{"compound": "Au3Cu3Sn2", "space_group": "Pmmm", "method": "WC", "calculated band gap [eV]": 0.00}
{"compound": "Sr2ScTaO6", "space_group": "P4/mmm", "method": "LDA", "calculated band gap [eV]": 1.31}
{"compound": "C10H12N2O8S2", "space_group": "P-1", "method": "HSE06+D3", "calculated band gap [eV]": 5.15}
{"compound": "Pb2Mg5S4Se3", "space_group": "R3m", "method": "HSE06", "calculated band gap [eV]": 1.37}
{"compound": "PtSCl2", "space_group": "P-1", "method": "DD-RSH-CAM", "calculated band gap [eV]": 3.50}
{"compound": "Cd5ZnS2Te4", "space_group": "Cm", "system": "(001) biaxial strain, ε = +1.5%", "method": "MN15", "calculated band gap [eV]": 2.19}
{"compound": "MgCd3Zn6S10", "space_group": "Pm", "method": "BLYP", "calculated band gap [eV]": 1.73}
{"compound": "BaCdAsF", "space_group": "P4/nmm", "method": "HSE06", "calculated band gap [eV]": 1.71}
{"compound": "Na2Li2MgZnTe4", "space_group": "Cm", "method": "HSE06", "calculated band gap [eV]": 2.04}
{"compound": "ZnPbSeTe", "space_group": "P3m1", "method": "HSE06", "calculated band gap [eV]": 1.07}
{"compound": "FeSn4", "space_group": "P4/mcc", "method": "HSE03", "calculated band gap [eV]": 0.00}
{"compound": "Ni4Ag3In3", "space_group": "P2/m", "method": "r2SCAN", "calculated band gap [eV]": 0.00}